HSE06 gives the (001) surface of CaAuAl2 (Cmcm) (3.5 Å film) a theoretical band gap E_g of 0.0 eV.